DFT (r2SCAN) predicts that CdTi4N3 (P63/mmc) has a shear modulus G of 113 GPa and a Young's modulus E of 284 GPa. the RPA on formation and cohesion (on r2SCAN's orbitals) predicts that Sn5Te7 (C2/m) has a cohesive energy in the random-phase approximation of 2.87 eV per atom. r2SCAN+rVV10 predicts that zinc blende ZnSe (F-43m, #216) has a shear modulus G of 30 GPa and a Young's modulus E of 78 GPa. Experimentally, it has a shear modulus of 29.1 GPa and a Young's modulus of 68.9 GPa. r2SCAN+rVV10 predicts that orthorhombic CaPt3O6 (Cmmm, #65) has a magnetization M of 0.00 μ_B/atom.